First-principles data

crystal & space group & theory & net magnetization [μB/atom] \\
\hline
Ga15Al16Ge2As31 & R3m & r²SCANh & 0.00 \\